r2SCAN meta-GGA run on SrAlF5 in P21/c finished: energy spacing of the two uppermost valence bands = 0.00 eV
r2SCAN meta-GGA run on Li2Mg3Si2 in R3m, No. 160 finished: energy spacing of the two uppermost valence bands = 0.00 eV
r²SCAN+rVV10 run on Rb2HgTe in Fm-3m, No. 225 finished: energy spacing of the two uppermost valence bands = 0.24 eV
r²SCAN+rVV10 run on Tl2GeCl4F2 in C2/m, No. 12 finished: energy spacing of the two uppermost valence bands = 0.14 eV
r²SCAN+rVV10 run on C20H18N2O8 in P-1 finished: energy spacing of the two uppermost valence bands = 0.02 eV
r²SCAN+rVV10 run on Rb2WSe4 in Pnma, No. 62 finished: energy spacing of the two uppermost valence bands = 0.00 eV
r²SCAN+rVV10 run on Fr2TlSbBr6 in Fm-3m finished: energy spacing of the two uppermost valence bands = 2.32 eV
r2SCAN meta-GGA run on beta-NaSn finished: energy spacing of the two uppermost valence bands = 0.00 eV
r2SCAN meta-GGA run on Cu2HfTe3 in C2/m finished: energy spacing of the two uppermost valence bands = 0.22 eV
r2SCAN meta-GGA run on SrAgScSe3 in Pnma, No. 62 finished: energy spacing of the two uppermost valence bands = 0.02 eV
r2SCAN meta-GGA run on Rb2YNpO6 in Fm-3m, No. 225 finished: energy spacing of the two uppermost valence bands = 0.00 eV
r²SCAN+rVV10 run on Mg3Hg2Se5 in I-4m2, No. 119 finished: energy spacing of the two uppermost valence bands = 0.00 eV
r²SCAN+rVV10 run on C16H13Br2ClN2O3 in P2_1, No. 4 finished: energy spacing of the two uppermost valence bands = 0.00 eV
r2SCAN meta-GGA run on Sr3ZnON2 in P4/mmm, No. 123 finished: energy spacing of the two uppermost valence bands = 0.00 eV
r²SCAN+rVV10 run on C2S2Cl4 in P2_1/c, No. 14 finished: energy spacing of the two uppermost valence bands = 0.00 eV
r2SCAN meta-GGA run on Y3ScC2S2 in P3m1, No. 156 finished: energy spacing of the two uppermost valence bands = 0.00 eV
r²SCAN+rVV10 run on C8H4N8 in P21 finished: energy spacing of the two uppermost valence bands = 0.00 eV
r2SCAN meta-GGA run on K3ScV2O8 in P-3m1 finished: energy spacing of the two uppermost valence bands = 0.00 eV
r²SCAN+rVV10 run on SrSnTeSe in Pmm2, No. 25 finished: energy spacing of the two uppermost valence bands = 1.54 eV
r²SCAN+rVV10 run on C10H12Br10S8 in P-1, No. 2 finished: energy spacing of the two uppermost valence bands = 0.01 eV
r²SCAN+rVV10 run on Zn2TeSe in P-4m2 finished: energy spacing of the two uppermost valence bands = 0.00 eV
r²SCAN+rVV10 run on NaTl2AsCl6 in R-3, No. 148 finished: energy spacing of the two uppermost valence bands = 0.39 eV
r2SCAN meta-GGA run on PaON in F-43m, No. 216 finished: energy spacing of the two uppermost valence bands = 1.00 eV
r²SCAN+rVV10 run on Ba3OTe2 in Pnma, No. 62 finished: energy spacing of the two uppermost valence bands = 0.00 eV